First-principles data

According to LDA on r2SCAN+rVV10 geometries, the Pt(111)/wz-AlN(0001)/Pt(111) heterostructure under short-circuit conditions (8 cation planes thick, fcc Pt strained to fit the film, abrupt single-domain model, with 1/3 N removed for each outermost cation at its top interface, polarized toward the top interface) (remark: not checked against measurements; an electrode reconstructed; an electrode reconstructed in the reference capacitor) has a shift of the top interface's electron barrier from the stoichiometric interface's of -1.88 eV.
According to r2SCAN+rVV10, a shorted capacitor of polar (Pca21) HfO2 (111) between Ru(0001) electrodes (6 cation planes thick, hcp Ru strained to fit the film, abrupt single-domain model, polarization counted from cubic fluorite, with 1/2 O added and 1/2 H added for each outermost cation at its top interface, polarized away from the top interface) (remark: not checked against measurements) has a shift of the top interface's electron barrier from the stoichiometric interface's of 0.44 eV.
At the RPBE on r2SCAN+rVV10 geometries level, a shorted FeCAP made of (001)-oriented Pca21 HfO2 and Mo(110) electrodes (8 cation planes thick, bcc Mo strained to fit the film, abrupt single-domain model, polarization counted from cubic fluorite, with 1/2 O removed and 1/2 N added for each outermost cation at its top interface, polarized away from the top interface) (remark: not checked against measurements) shows a shift of the top interface's electron barrier from the stoichiometric interface's of 0.15 eV.
According to r2SCAN+rVV10, a wurtzite-type Al0.67Sc0.33N(0001) capacitor with Ti-terminated TiN(111) electrodes at zero bias (8 cation planes thick, ordered alloy with zigzag chains of the rarer cation, rock-salt TiN strained to fit the film, single domain, with Mg in place of all the outermost cations at its top interface, polarized toward the top interface) (remark: not checked against measurements; the electrode is strained by up to 5.6%; an interface reacted) has a shift of the top interface's electron barrier from the stoichiometric interface's of -0.54 eV.
According to PBEsol on r2SCAN+rVV10 geometries, the W(110)/wz-Al0.67Sc0.33N(0001)/W(110) heterostructure under short-circuit conditions (8 cation planes thick, ordered alloy with zigzag chains of the rarer cation, bcc W strained to fit the film, abrupt single-domain model, with 1/3 N removed for each outermost cation at its top interface, polarized toward the top interface) (remark: not checked against measurements) has a shift of the top interface's electron barrier from the stoichiometric interface's of -0.34 eV.
At the LDA on r2SCAN+rVV10 geometries level, a shorted capacitor of wurtzite Al0.67Sc0.33N (0001) between Pt(111) electrodes (8 cation planes thick, ordered alloy with zigzag chains of the rarer cation, fcc Pt strained to fit the film, single domain, with 1/3 F added for each outermost cation at its top interface, polarized toward the top interface) (remark: not checked against measurements) shows a shift of the top interface's electron barrier from the stoichiometric interface's of -1.16 eV.
According to LDA on r2SCAN+rVV10 geometries, a shorted capacitor of polar (Pca21) Hf0.5Zr0.5O2 (001) between O-ended RuO2(100) electrodes (8 cation planes thick, ordered alloy, rutile RuO2 strained to fit the film, abrupt single-domain model, polarization counted from cubic fluorite, with 1 O added for each outermost cation at its top interface, polarized toward the top interface) (remark: not checked against measurements; carriers spilled into the film in r2SCAN+rVV10, so barriers and fields reflect a pinned band edge, not the interface; sensitive to spin in the reference capacitor; the reference film became distorted at an interface) has a shift of the top interface's electron barrier from the stoichiometric interface's of 2.79 eV.
At the PBEsol on r2SCAN+rVV10 geometries level, a wurtzite-type AlN(0001) capacitor with Ti-terminated TiN(111) electrodes at zero bias (8 cation planes thick, rock-salt TiN strained to fit the film, abrupt single-domain model, with 2/3 N added for each outermost cation at its top interface, polarized away from the top interface) (remark: not checked against measurements; an electrode reconstructed; sensitive to spin in the reference capacitor) shows a shift of the top interface's electron barrier from the stoichiometric interface's of 0.85 eV.
At the RPBE on r2SCAN+rVV10 geometries level, a shorted FeCAP made of (111)-oriented Pca21 ZrO2 and Ru(0001) electrodes (6 cation planes thick, hcp Ru strained to fit the film, abrupt single-domain model, polarization counted from cubic fluorite, with 1/2 H added for each outermost cation at its top interface, polarized toward the top interface) (remark: not checked against measurements) shows a shift of the top interface's electron barrier from the stoichiometric interface's of -0.11 eV.
At the r2SCAN+rVV10 level, a polar Pca2_1 Hf0.5Zr0.5O2(001) slab between the Ti faces of two TiN(111) electrodes shorted together (8 cation planes thick, ordered alloy, rock-salt TiN strained to fit the film, abrupt single-domain model, polarization counted from cubic fluorite, with Zr in place of all the outermost cations at its top interface, polarized away from the top interface) (remark: not checked against measurements; the film became distorted at an interface; the reference film became distorted at an interface) shows a shift of the top interface's electron barrier from the stoichiometric interface's of 0.05 eV.
According to LDA on r2SCAN+rVV10 geometries, a shorted FeCAP made of (001)-oriented Pca21 Hf0.5Zr0.5O2 and Mo(110) electrodes (8-cation-plane ordered alloy film, Mo (bcc) strained to match, abrupt contacts, up-polarized single-domain state, P vs. cubic fluorite, top contact with 1/2 added O per terminal cation) (remark: not checked against measurements) has a shift of the top interface's electron barrier from the stoichiometric interface's of 0.06 eV.
According to PBEsol on r2SCAN+rVV10 geometries, a polar Pca2_1 Hf0.5Zr0.5O2(001) slab between the O faces of two IrO2(100) electrodes shorted together (8 cation planes thick, ordered alloy, rutile IrO2 strained to fit the film, abrupt single-domain model, polarization counted from cubic fluorite, with 1/2 O added for each outermost cation at its top interface, polarized toward the top interface) (remark: not checked against measurements; an electrode reconstructed; the reference film became distorted at an interface) has a shift of the top interface's electron barrier from the stoichiometric interface's of 2.45 eV.